Simulation summary

AlCOY (P6₃mc) was studied in r²SCAN, where its effective electron mass m_n* in the direction of lowest mass equals 0.38 m_0, its largest principal value of the conduction-band effective mass tensor equals 1.57 m_0, its splitting between the lowest and next conduction bands at the conduction band minimum equals 0.36 eV, its minimum CB to CB+1 separation ΔE_min around the CBM equals 0.17 eV, its splitting between the spin-up and spin-down conduction band minima equals 0.00 eV and its smallest principal effective mass of holes equals 0.71 m_0.
Within a calculation of effective masses (r²SCAN on HSE06+D3's structure, without spin-orbit coupling), Dy₂GeI₂ (R3̄m) is found to have an effective electron mass m_n* in the direction of lowest mass of 0.21 m_0, a largest principal value of the conduction-band effective mass tensor of 9.70 m_0, a conduction-band density of states effective mass of 1.73 m_0, a splitting between the lowest and next conduction bands at the conduction band minimum of 2.57 eV, a minimum CB to CB+1 separation ΔE_min around the CBM of 2.48 eV and a splitting between the spin-up and spin-down conduction band minima of 0.00 eV.